Calculated properties

Crystal & Symmetry & System & Theory & Remark & Result \\
\hline
Y$_4$Si$_3$Ge$_3$ & Cm & - & PET-OMAD-S (machine-learned potential) & - & transverse speed of sound in a polycrystal 3.213 km/s; elastic Debye temperature 387.7 K \\
HfZrTa$_2$Se$_8$ & Cm & niobium dopant on a tantalum site (site 2 of 2), substituted fraction x = 1/4 & r2SCAN+rVV10 & - & lattice constant a 25.64 Å; lattice constant b 3.611 Å; lattice constant c 6.290 Å; mean distance from the doped site to its 6 nearest neighbours 2.622 Å; change in volume per atom 0.014 % \\
Zr$_2$TiPtS$_8$ & P2/m & - & r2SCAN+D3(BJ) & doubtful & electron effective mass 0.72 electron masses \\
Sr$_2$CoCuP$_2$ & P$\bar{6}$m2 & neutral phosphorus on the copper site, 24-atom supercell & TM & - & density of states within about 0.4 eV of the Fermi level 0.519 states/eV per atom; spin polarisation near the Fermi level -38.09 %; largest spin moment on one atom 0.986 μB \\